- Mo(NH$_2$)(HI)I$_3$ adsorbed on the Mo/N-terminated (001) surface of β-Mo$_2$N: optB88-vdW//rev-vdW-DF2 (remark: the same calculation in rev-vdW-DF2 missed its lab check; the program warned about an electronic state; some starts fell apart, so it may be short-lived) formation energy (against Mo(s), HI(g), NH3(g) and H2(g)) -7.32 eV
- the gas-phase dissociative electron attachment e⁻ + FeS2 → FeS + S⁻: ωB97M-V//ωB97X-D3(BJ) (remark: not checked against measurements; a ground state's spin is unsure; spin-contaminated) thermochemical threshold energy at 0 K 0.81 eV
- Mo(PF$_2$)$_2$(PF$_3$)$_3$(a) → Mo(PF$_2$)$_2$(PF$_3$)$_2$(a) + PF$_3$(a) on the molybdenum (110) surface: harmonic transition-state theory on optB88-vdW//rev-vdW-DF2 (remark: the same calculation in rev-vdW-DF2 missed its lab check on barriers; the barrier may be too low, as DFT didn't follow the whole path) log10 of the backward rate constant in s⁻¹ (300 °C, per site at unit coverages) 4.6
- L12 AlZr$_3$: r2SCAN + Boltzmann transport (remark: this method missed its lab check) phonon-limited resistivity at 295 K 35.9 μΩ cm, phonon-limited resistivity at 373 K 46.3 μΩ cm, phonon-limited resistivity at 673 K 86.3 μΩ cm